Calculated properties

Ba2AuIn4Ge3 (P-4m2)
functional: DFT-HSE06
DOS within ~0.4 eV of EF: 0.325 states/eV per atom

tetragonal B2C2Ca (#140)
functional: DFT-PBEsol
elastic stiffness coefficient c33: 142.8 GPa
elastic stiffness coefficient c44: 59.89 GPa
ν (Hill average): 0.213
polycrystalline longitudinal elastic wave velocity vl: 10.02 km/s
transverse sound velocity vt of the polycrystalline aggregate: 6.053 km/s
θD from elastic constants: 914.1 K

B5P2AsSb2 (C2), (100) surface, 11.5 Å film
functional: DFT-r2SCAN
CBM depth below vacuum: 4.45 eV

D019 Ir3Mo, Rh(Mo), substituted fraction x = 1/6
functional: r2SCAN+SOC
energy of substitution: 1.69 eV

tetragonal Ga4SrY (#119)
functional: MACE-MPA-0 (machine-learned potential)
V/N: 23.4 A^3/atom

BiTaO4 (P-1), Zn substituting for Bi (site 2 of 2), 1 in 4
functional: WC
remark: doubtful: the moment doesn't fit the electron count, so bands are partly filled on this k-mesh
net spin magnetisation per cell: 0.820 Bohr magnetons
largest on-site spin moment: 0.133 Bohr magnetons

monoclinic Te6V2Zr (#12)
functional: PBEsol+DMFT
maximum dynamically screened moment of a d shell in the paramagnetic state: 1.499 Bohr magnetons
instantaneous d-shell moment (maximum over sites): 2.289 Bohr magnetons
mass enhancement m*/m: 2.534

triclinic Ca2CrN3 (#2), Sc(Ca) (site 1 of 2), substituted fraction x = 1/12
functional: DFT (LDA)
remark: doubtful
calculated largest energy gap near the Fermi level: 0.675 eV

tetragonal BrPZn2 (#122)
functional: DFT-r2SCAN
lattice constant a: 5.708 angstrom
lattice parameter c: 11.51 angstrom

hexagonal HfSc2Zn6 (#191), (10-10) surface plane, film 12.9 angstroms in thickness
functional: DFT-r2SCAN
surface energy σ: 1.66 J/m²

Pd3Pt2Ag3 (Amm2)
functional: EAM (force field)
G_Hill: 48.31 GPa
Young's modulus (Voigt–Reuss–Hill average): 131.9 GPa
highest Γ-point phonon frequency of the simulation cell: 207.6 1/cm
mixing energy relative to Pt5Ag3 and Pd5Ag3 in the Amm2 structure: 31.14 meV/atom
ν (Hill average): 0.365
polycrystalline longitudinal elastic wave velocity vl: 4.027 km/s

hexagonal BaPd6Sb4 (#187), As(Sb) (9-fold site), substituted fraction x = 1/12
functional: MACE-MPA-0 (machine-learned potential)
energy of substitution: 0.45 eV